DFT results

W self-diffusion along the Σ13 (510)[001] symmetric tilt grain boundary in bcc W by r2SCAN meta-GGA (remark: this method missed its lab check; a lower path may exist) => energy barrier for tungsten-vacancy migration parallel to [001] 1.31 eV, energy barrier for tungsten-vacancy migration parallel to [1-50] 3.47 eV, self-interstitial migration barrier along [001] (W) 0.97 eV